Calculated properties

In₅Ru₆Ta (space group No. 65) / r2SCAN / electrons per atom (filled shells, In 5p) 2.0 / band centre from the Fermi level (filled shells, In 5p) -3.53 eV
Zr₂CAs (space group No. 194) / r2SCAN / electrons per atom (filled shells, Zr 4d) 2.9 / electrons per atom (filled shells, C 2p) 3.3 / band centre from the Fermi level (filled shells, C 2p) -3.00 eV / electrons per atom (filled shells, As 4s) 1.5 / band centre from the Fermi level (filled shells, As 4s) -10.95 eV / electrons per atom (filled shells, As 4p) 3.8
InCa₁₁Sb₉ (space group No. 45) / r²SCAN+rVV10 / electrons per atom (filled shells, In 5s) 1.2 / band centre from the valence band top (filled shells, In 5s) -6.25 eV / electrons per atom (filled shells, In 5p) 2.2 / electrons per atom (filled shells, Sb 5s) 1.7 / band centre from the valence band top (filled shells, Sb 5s) -8.76 eV / electrons per atom (filled shells, Sb 5p) 4.6
AlMgSc₂ (space group No. 225) / r2SCAN / electrons per atom (filled shells, Sc 3d) 2.0 / band centre from the Fermi level (filled shells, Sc 3d) -1.31 eV / electrons per atom (filled shells, Al 3p) 3.0 / band centre from the Fermi level (filled shells, Al 3p) -2.09 eV
Ni₃TcCe₂Si₄ (space group No. 115) / r2SCAN / electrons per atom (filled shells, Ce 5d) 2.5 / band centre from the Fermi level (filled shells, Ce 5d) -2.94 eV / electrons per atom (filled shells, Ce 4f) 1.1 / band centre from the Fermi level (filled shells, Ce 4f) -0.68 eV / electrons per atom (filled shells, Tc 4d) 6.4 / band centre from the Fermi level (filled shells, Tc 4d) -2.25 eV
SrCaH4 (space group Pnma) / r2SCAN / electrons per atom (filled shells, H 1s) 1.6 / band centre from the valence band top (filled shells, H 1s) -1.40 eV
TiScB₃ (space group No. 63) / r2SCAN / electrons per atom (filled shells, Sc 3d) 1.9 / band centre from the Fermi level (filled shells, Sc 3d) -2.79 eV / electrons per atom (filled shells, Ti 3d) 2.8 / band centre from the Fermi level (filled shells, Ti 3d) -1.71 eV / electrons per atom (filled shells, B 2p) 2.6 / band centre from the Fermi level (filled shells, B 2p) -3.55 eV
InMnCrC (space group No. 164) / r2SCAN / electrons per atom (filled shells, In 5p) 2.3 / band centre from the Fermi level (filled shells, In 5p) -3.67 eV / electrons per atom (filled shells, C 2p) 3.4 / band centre from the Fermi level (filled shells, C 2p) -4.85 eV
ZnGa5Al4 (space group I4) / r2SCAN / electrons per atom (filled shells, Zn 3d) 9.9 / band centre from the Fermi level (filled shells, Zn 3d) -7.99 eV / electrons per atom (filled shells, Ga 4s) 1.2 / band centre from the Fermi level (filled shells, Ga 4s) -5.79 eV / electrons per atom (filled shells, Ga 4p) 2.1 / band centre from the Fermi level (filled shells, Ga 4p) -3.69 eV
CsH2PO3 (space group P21/c) / r2SCAN / electrons per atom (filled shells, O 2p) 5.1 / band centre from the valence band top (filled shells, O 2p) -2.04 eV
RuNb₃P₆O₂₄ (space group No. 146) / r2SCAN / electrons per atom (filled shells, Ru 4d) 6.1 / band centre from the valence band top (filled shells, Ru 4d) -2.36 eV / electrons per atom (filled shells, Nb 4d) 2.5 / band centre from the valence band top (filled shells, Nb 4d) -7.15 eV / electrons per atom (filled shells, P 3p) 1.0 / band centre from the valence band top (filled shells, P 3p) -7.73 eV
ZnSn2O2(PO4)2 (space group Fdd2) / r2SCAN / electrons per atom (filled shells, P 3p) 1.1 / band centre from the valence band top (filled shells, P 3p) -4.95 eV / electrons per atom (filled shells, O 2p) 5.1 / band centre from the valence band top (filled shells, O 2p) -2.55 eV
WCaSrBaO₆ (space group No. 8) / r2SCAN / electrons per atom (filled shells, Ba 5p) 5.9 / band centre from the valence band top (filled shells, Ba 5p) -10.35 eV / electrons per atom (filled shells, W 5d) 3.0 / band centre from the valence band top (filled shells, W 5d) -3.80 eV / electrons per atom (filled shells, O 2p) 5.1 / band centre from the valence band top (filled shells, O 2p) -1.75 eV
SnAuNb₂ (space group No. 139) / r2SCAN / electrons per atom (filled shells, Nb 4d) 4.4 / band centre from the Fermi level (filled shells, Nb 4d) -2.29 eV / electrons per atom (filled shells, Au 5d) 9.5 / band centre from the Fermi level (filled shells, Au 5d) -5.68 eV / electrons per atom (filled shells, Sn 5s) 1.3 / band centre from the Fermi level (filled shells, Sn 5s) -8.69 eV
GaAuYLa (space group No. 216) / r2SCAN / electrons per atom (filled shells, Au 5d) 9.6 / band centre from the Fermi level (filled shells, Au 5d) -4.89 eV / electrons per atom (filled shells, Ga 4s) 1.3 / band centre from the Fermi level (filled shells, Ga 4s) -6.01 eV / electrons per atom (filled shells, Ga 4p) 2.4 / band centre from the Fermi level (filled shells, Ga 4p) -1.51 eV
CdAg₆Te₄ (space group No. 121) / r²SCAN+rVV10 / electrons per atom (filled shells, Te 5p) 4.8 / band centre from the Fermi level (filled shells, Te 5p) -2.97 eV
CeScGe (space group I4/mmm) / r2SCAN / electrons per atom (filled shells, Ge 4s) 1.4 / band centre from the Fermi level (filled shells, Ge 4s) -8.27 eV / electrons per atom (filled shells, Ge 4p) 3.2 / band centre from the Fermi level (filled shells, Ge 4p) -2.06 eV
Rb₂OHBr (space group No. 11) / r²SCAN+rVV10 / electrons per atom (filled shells, Rb 4p) 6.0 / band centre from the valence band top (filled shells, Rb 4p) -9.22 eV / electrons per atom (filled shells, O 2p) 5.2 / band centre from the valence band top (filled shells, O 2p) -0.94 eV / electrons per atom (filled shells, H 1s) 0.3 / band centre from the valence band top (filled shells, H 1s) -3.78 eV
ZnAgLaSr (space group No. 216) / r2SCAN / electrons per atom (filled shells, La 5d) 2.8 / band centre from the Fermi level (filled shells, La 5d) -1.44 eV / electrons per atom (filled shells, La 4f) 0.1 / band centre from the Fermi level (filled shells, La 4f) -1.06 eV / electrons per atom (filled shells, Ag 4d) 9.8 / band centre from the Fermi level (filled shells, Ag 4d) -4.90 eV
Hf6Fe5Co (space group Immm) / r2SCAN / electrons per atom (filled shells, Hf 5d) 3.2 / band centre from the Fermi level (filled shells, Hf 5d) -2.38 eV / electrons per atom (filled shells, Fe 3d) 6.9 / band centre from the Fermi level (filled shells, Fe 3d) -1.60 eV / electrons per atom (filled shells, Co 3d) 7.8 / band centre from the Fermi level (filled shells, Co 3d) -2.31 eV
C₅H₉N₃S (space group No. 2) / r²SCAN+rVV10 / electrons per atom (filled shells, C 2p) 2.7 / band centre from the valence band top (filled shells, C 2p) -5.26 eV / electrons per atom (filled shells, H 1s) 0.6 / band centre from the valence band top (filled shells, H 1s) -6.30 eV / electrons per atom (filled shells, N 2p) 3.6 / band centre from the valence band top (filled shells, N 2p) -5.73 eV
Pa₃SrBa₄O₁₂ (space group No. 229) / r2SCAN / electrons per atom (filled shells, Ba 5p) 5.9 / band centre from the Fermi level (filled shells, Ba 5p) -15.77 eV / electrons per atom (filled shells, Pa 6d) 1.7 / band centre from the Fermi level (filled shells, Pa 6d) -6.58 eV / electrons per atom (filled shells, Pa 5f) 1.8 / band centre from the Fermi level (filled shells, Pa 5f) -4.27 eV
GaRu₃Ti₄ (space group No. 123) / r2SCAN / electrons per atom (filled shells, Ga 4p) 2.5 / band centre from the Fermi level (filled shells, Ga 4p) -3.55 eV
La5SbS4 (space group I4/mmm) / r²SCAN+rVV10 / electrons per atom (filled shells, La 5d) 2.1 / electrons per atom (filled shells, La 4f) 0.2 / band centre from the Fermi level (filled shells, La 4f) -2.27 eV / electrons per atom (filled shells, Sb 5s) 1.4 / band centre from the Fermi level (filled shells, Sb 5s) -9.28 eV / electrons per atom (filled shells, Sb 5p) 3.5